DFT results

crystal	case	theory	remark	result
amorphous SiO2 with 4.1 OH per nm²	reaction [C2H3O2]* + Ru(EtCp)(NC4H4) → EtCp* + [C2H3O2]Ru(NC4H4) (Ru(EtCp)(NC4H4) = (ethylcyclopentadienyl)(pyrrolyl)ruthenium) at a full inhibitor layer of acetic acid (bound by AcOH + OH* → C2H3O2* + H2O; 3.4 per nm²), less one molecule per cell,, 1.45 nm² cell, gas at 10 Pa	transition-state theory on optB88-vdW//r2SCAN+rVV10	not checked against measurements; from a constrained structure, not a true saddle; one patch of a glass that a learned potential made; the slab has a lower form; with estimated vibrations	log10 of the site-normalized net reaction rate in s⁻¹ at 150 °C, with competing channels neglected -27.7; log10 of the site-normalized net reaction rate in s⁻¹ at 250 °C, with competing channels neglected -22.3; log10 of the site-normalized net reaction rate in s⁻¹ at 350 °C, with competing channels neglected -18.9
a-HfO2 with an OH site density of 6.7 sites/nm²	reaction O-H* + Ru(cymene)(chd) → O-Ru(chd)(cymene·H)* (Ru(cymene)(chd) = (1,3-cyclohexadiene)(p-cymene)ruthenium), 1.19 nm² surface unit cell, gas-phase pressure of 10 Pa	transition-state theory on HSE06-D3(BJ)//r2SCAN+rVV10	r2SCAN+rVV10 missed its lab check on sticking probabilities; a lower path may exist; one patch of a glass that a learned potential made; the product can fall back, so it assumes a further step that takes 1 s; with estimated vibrations	log10 of the site-normalized net reaction rate in s⁻¹ at 150 °C, with competing channels neglected -20.7; log10 of the site-normalized net reaction rate in s⁻¹ at 250 °C, with competing channels neglected -17.0; log10 of the site-normalized net reaction rate in s⁻¹ at 350 °C, with competing channels neglected -15.6; log10 of the site-normalized net reaction rate in s⁻¹ at 450 °C, with competing channels neglected -15.7
W(110) (clean surface)	reaction C6H6N* + NH3 → aniline + NH2* at a full inhibitor layer of aniline (bound by aniline → C6H6N* + ½ H2; 2.0 per nm²), 1.48 nm² surface unit cell, gas-phase pressure of 10 Pa	transition-state theory on rev-vdW-DF2//r2SCAN+rVV10	r2SCAN+rVV10 missed its lab check on layers' densities and losses; a higher saddle may lie on the way; the reference surface relaxed to a lower form	log10 of the site-normalized net reaction rate in s⁻¹ at 150 °C, with competing channels neglected -12.2; log10 of the site-normalized net reaction rate in s⁻¹ at 250 °C, with competing channels neglected -8.5; log10 of the site-normalized net reaction rate in s⁻¹ at 350 °C, with competing channels neglected -6.0; log10 of the site-normalized net reaction rate in s⁻¹ at 450 °C, with competing channels neglected -4.3
amorphous Si3N4 with 4.3 NH2 and 4.3 NH per nm²	reaction N-H* + MoO2Br2 → N-MoO2Br* + HBr, 1.16 nm² cell, gas at 10 Pa	transition-state theory on optB88-vdW//r2SCAN+rVV10	r2SCAN+rVV10 missed its lab check on sticking probabilities; its edge-sharing tetrahedra may be unusually reactive; one patch of a glass that a learned potential made; the adsorbed by-product has given its proton to another atom; the slab has a lower form; with estimated vibrations	log10 of the site-normalized net reaction rate in s⁻¹ at 150 °C, with competing channels neglected 1.7; log10 of the site-normalized net reaction rate in s⁻¹ at 250 °C, with competing channels neglected 3.7; log10 of the site-normalized net reaction rate in s⁻¹ at 350 °C, with competing channels neglected 3.5; log10 of the site-normalized net reaction rate in s⁻¹ at 450 °C, with competing channels neglected 3.3
a-Ta2O5 with an OH site density of 4.7 sites/nm²	reaction C5H13O3Si* + H2 → C5H14O3Si + H* at a full inhibitor layer of trimethoxy(propyl)silane (bound by Si(nPr)(OMe)3 + H* → SiC5H13O2* + CH4O; 1.6 per nm²), 1.27 nm² surface unit cell, gas-phase pressure of 10 Pa	transition-state theory on ωB97M-V//r2SCAN+rVV10	r2SCAN+rVV10 missed its lab check on layers' densities and losses; one patch of a glass that a learned potential made; the loss may only thin the layer; the slab has a lower form; with estimated vibrations	log10 of the site-normalized net reaction rate in s⁻¹ at 150 °C, with competing channels neglected -25.3; log10 of the site-normalized net reaction rate in s⁻¹ at 250 °C, with competing channels neglected -18.6; log10 of the site-normalized net reaction rate in s⁻¹ at 350 °C, with competing channels neglected -14.1; log10 of the site-normalized net reaction rate in s⁻¹ at 450 °C, with competing channels neglected -11.0
Si(100)-(2×1), with one OH and one H on each dimer, and every OH on the same side of the row	reaction O-[C3H9Si]* + Ru(EtCp)2 → O-Ru(EtCp)* + [C3H9Si]EtCp (Ru(EtCp)2 = bis(ethylcyclopentadienyl)ruthenium) at a full inhibitor layer of (dimethylamino)trimethylsilane (bound by SiMe3(NMe2) + H* → SiC3H9* + C2H7N; 3.4 per nm²), less one molecule per cell,, 1.18 nm² cell, gas at 10 Pa	transition-state theory on HSE06-D3(BJ)//r2SCAN+rVV10	not checked against measurements; from a constrained structure, not a true saddle; the final products' energy is unknown; with estimated vibrations	log10 of the site-normalized net reaction rate in s⁻¹ at 150 °C, with competing channels neglected -54.5; log10 of the site-normalized net reaction rate in s⁻¹ at 250 °C, with competing channels neglected -44.7; log10 of the site-normalized net reaction rate in s⁻¹ at 350 °C, with competing channels neglected -38.0
Co(0001) (clean surface)	reaction Ti(NMe2)4 → C8H23N4Ti* + H* (by C-H scission; Ti(NMe2)4 = tetrakis(dimethylamido)titanium), 0.84 nm² surface unit cell, gas-phase pressure of 10 Pa	transition-state theory on rev-vdW-DF2//r2SCAN+rVV10	this method missed its lab check on sticking probabilities; assumes that the H is carried off; crowded by its periodic images; with estimated vibrations	log10 of the site-normalized net reaction rate in s⁻¹ at 150 °C, with competing channels neglected 4.2; log10 of the site-normalized net reaction rate in s⁻¹ at 250 °C, with competing channels neglected 4.2; log10 of the site-normalized net reaction rate in s⁻¹ at 350 °C, with competing channels neglected 4.1; log10 of the site-normalized net reaction rate in s⁻¹ at 450 °C, with competing channels neglected 3.7
a-Al2O3 with an OH site density of 7.2 sites/nm²	reaction Ru(tmm)(CO)3 → Ru(tmm)(CO)2* + CO (Ru(tmm)(CO)3 = tricarbonyl(trimethylenemethane)ruthenium) at a full inhibitor layer of aniline (bound by aniline + OH* → C6H6N* + H2O; 4.5 per nm²), 1.11 nm² surface unit cell, gas-phase pressure of 10 Pa	transition-state theory on rev-vdW-DF2//r2SCAN+rVV10	not checked against measurements; a surface atom is drawn up, over an unknown barrier; from a constrained structure, not a true saddle; one patch of a glass that a learned potential made; the final products' energy is unknown; the slab has a lower form; with estimated vibrations	log10 of the site-normalized net reaction rate in s⁻¹ at 150 °C, with competing channels neglected -74.6; log10 of the site-normalized net reaction rate in s⁻¹ at 250 °C, with competing channels neglected -60.4; log10 of the site-normalized net reaction rate in s⁻¹ at 350 °C, with competing channels neglected -50.8
Cu(111) (clean surface)	reaction [C4H9S]* + AlCl3 → Cl* + [C4H9S]AlCl2 at a full inhibitor layer of butanethiol (bound by BuSH → C4H9S* + ½ H2; 6.1 per nm²), 1.48 nm² surface unit cell, gas-phase pressure of 10 Pa	transition-state theory on rev-vdW-DF2//r2SCAN+rVV10	not checked against measurements; with estimated vibrations	log10 of the site-normalized net reaction rate in s⁻¹ at 150 °C, with competing channels neglected -21.8; log10 of the site-normalized net reaction rate in s⁻¹ at 250 °C, with competing channels neglected -17.5; log10 of the site-normalized net reaction rate in s⁻¹ at 350 °C, with competing channels neglected -14.6
clean TiN(100)	reaction Hthd → C11H19O2* + H* (by C-H scission, with the H going to the surface's N; Hthd = 2,2,6,6-tetramethyl-3,5-heptanedione (enol)), 1.78 nm² surface unit cell, gas-phase pressure of 10 Pa	transition-state theory on r2SCAN+rVV10	this method missed its lab check on sticking probabilities; the product can fall back, so it assumes a further step that takes 1 s; with estimated vibrations	log10 of the site-normalized net reaction rate in s⁻¹ at 150 °C, with competing channels neglected -22.8; log10 of the site-normalized net reaction rate in s⁻¹ at 250 °C, with competing channels neglected -18.1; log10 of the site-normalized net reaction rate in s⁻¹ at 350 °C, with competing channels neglected -15.0; log10 of the site-normalized net reaction rate in s⁻¹ at 450 °C, with competing channels neglected -12.8
Ru(0001) (clean surface)	reaction Hf(NMe2)4 → C8H23HfN4* + H* (by C-H scission; Hf(NMe2)4 = tetrakis(dimethylamido)hafnium) at a full inhibitor layer of 3-hexyne (bound by hexyne → C6H9* + ½ H2; 3.2 per nm²), 1.57 nm² surface unit cell, gas-phase pressure of 10 Pa	transition-state theory on r2SCAN+rVV10	not checked against measurements; a product has no bond to the surface, and might desorb; assumes that the H is carried off; with estimated vibrations	log10 of the site-normalized net reaction rate in s⁻¹ at 150 °C, with competing channels neglected -17.4; log10 of the site-normalized net reaction rate in s⁻¹ at 250 °C, with competing channels neglected -15.4; log10 of the site-normalized net reaction rate in s⁻¹ at 350 °C, with competing channels neglected -13.9
a-TiO2 with an OH site density of 4.1 sites/nm²	reaction O-[C3H9Si]* + MoO2Cl2 → O-MoOCl2(O[C3H9Si])* at a full inhibitor layer of (dimethylamino)trimethylsilane (bound by SiMe3(NMe2) + H* → SiC3H9* + C2H7N; 3.4 per nm²), less one molecule per cell,, 1.46 nm² surface unit cell, gas-phase pressure of 10 Pa	transition-state theory on HSE06-D3(BJ)//r2SCAN+rVV10	not checked against measurements; one patch of a glass that a learned potential made; the product can fall back, so it assumes a further step that takes 1 s; with estimated vibrations	log10 of the site-normalized net reaction rate in s⁻¹ at 250 °C, with competing channels neglected -8.7; log10 of the site-normalized net reaction rate in s⁻¹ at 400 °C, with competing channels neglected -7.6; log10 of the site-normalized net reaction rate in s⁻¹ at 550 °C, with competing channels neglected -8.7
bare Mo(110)	reaction [C4H9S]* + TaCl5 → Cl* + [C4H9S]TaCl4 at a full inhibitor layer of butanethiol (bound by BuSH → C4H9S* + ½ H2; 5.9 per nm²), 1.54 nm² cell, gas at 10 Pa	transition-state theory on optB88-vdW//r2SCAN+rVV10	not checked against measurements; an inhibitor lifts off the surface, over an unknown barrier; from a constrained structure, not a true saddle; includes a rearrangement of the surface; the separated products may be too high; the top may be a constrained point on the way into the layer; with estimated vibrations	log10 of the site-normalized net reaction rate in s⁻¹ at 250 °C, with competing channels neglected -14.2; log10 of the site-normalized net reaction rate in s⁻¹ at 400 °C, with competing channels neglected -11.2; log10 of the site-normalized net reaction rate in s⁻¹ at 550 °C, with competing channels neglected -9.3
native copper oxide modeled as Cu2O(100) with 5.6 bridging OH nm⁻²	reaction Ru(PhEt)(Et-chd) → C16H21Ru* + H* (by C-H scission; Ru(PhEt)(Et-chd) = (1-ethyl-1,4-cyclohexadiene)(ethylbenzene)ruthenium), 1.43 nm² surface unit cell, gas-phase pressure of 10 Pa	transition-state theory on rev-vdW-DF2//r2SCAN+rVV10	this method missed its lab check on sticking probabilities; a by-product's leaving isn't counted; a lower path may exist; crowded by its periodic images; the product can fall back, so it assumes a further step that takes 1 s; with estimated vibrations	log10 of the site-normalized net reaction rate in s⁻¹ at 150 °C, with competing channels neglected -21.7; log10 of the site-normalized net reaction rate in s⁻¹ at 250 °C, with competing channels neglected -20.6; log10 of the site-normalized net reaction rate in s⁻¹ at 350 °C, with competing channels neglected -19.8; log10 of the site-normalized net reaction rate in s⁻¹ at 450 °C, with competing channels neglected -19.3